crystal & symmetry & system & experiment & method & theoretical band gap [eV] \\
\hline
α-quartz SiO$_{2}$ & - & (0001) facet, 9.1 Å film & bulk SiO2 (quartz, P3121): band gap = 9.0 eV (approximate) & HSE06 hybrid DFT & 5.49 \\
zinc-blende SiGe & - & (110) facet, 11.9 Å film, hydrogen-capped & Si0.5Ge0.5 (alloy, amorphous): optical gap = 1.45 eV (film, hydrogenated a-Si,Ge:H, about 50 at.% Ge, glow discharge, Tauc plot) & DFT (PBE) & 1.02 \\
ZrHf$_{3}$O$_{8}$ & #1 & - & - & PBE0@PBE & 6.52 \\
CoMnEuAs$_{2}$ & #119 & - & - & DFT (PBEsol) & 0.00 \\
InAlGa2O6 & R3 & - & - & PBEsol+D3(BJ) & 2.27 \\
In2AlGaP2As2 & Pm & - & - & DFT (PBEsol) & 0.31 \\
S & #5 & - & S (Fddd): band gap = 2.5 eV & GW (G0W0@PBEsol) & 2.96 \\
TaZr & #65 & (010) facet, 11.9 Å film & - & DFT (PBEsol) & 0.00 \\